Ba2Cu in #139
functional: PBEsol
remark: without LO-TO splitting
highest phonon wavenumber at q = 0 (without LO–TO splitting): 106 cm-1

AgSc2AsSe2 in I-4m2, on the lattice of AgGa2AsSe2
functional: PET-OMat-S (machine-learned potential)
remark: without LO-TO splitting
highest phonon wavenumber at q = 0 (without LO–TO splitting): 316 cm-1

L12 TiPd3 in Pm-3m, -2% biaxial strain in the (001) plane
functional: r2SCAN
remark: without LO-TO splitting
highest phonon wavenumber at q = 0 (without LO–TO splitting): 230 cm-1

CuHg2AlSe4 in #121
functional: PBEsol
remark: without LO-TO splitting
highest phonon wavenumber at q = 0 (without LO–TO splitting): 330 cm-1

AgCd2GaTe4 in #121, ε_biax = +1% in the (001) plane
functional: HSE06
remark: without LO-TO splitting
highest phonon wavenumber at q = 0 (without LO–TO splitting): 197 cm-1

CaAuZn2Ge in #107
functional: MACE-MPA-0 (machine-learned potential)
remark: without LO-TO splitting
highest phonon wavenumber at q = 0 (without LO–TO splitting): 200 cm-1

NbCoNiAl in #216, +2% [111] uniaxial strain, lateral dimensions fixed
functional: r2SCAN
remark: without LO-TO splitting
highest phonon wavenumber at q = 0 (without LO–TO splitting): 306 cm-1

SrAu3Ga2 in #191
functional: HSE06
remark: without LO-TO splitting
highest phonon wavenumber at q = 0 (without LO–TO splitting): 180 cm-1